Computed values

We ran r²SCAN on Mg₄Zn₂Al (space group R3̄m, no. 166) and found that its nearest neighbours (Mg–Zn) is 2.73 Å and its nearest neighbours (Mg–Al) is 2.89 Å.

When MnPtGa (space group P6̄m2, no. 187) is calculated with r²SCAN, the nearest neighbours (Pt–Ga) is 2.48 Å and the nearest neighbours (Mn–Mn) is 2.86 Å.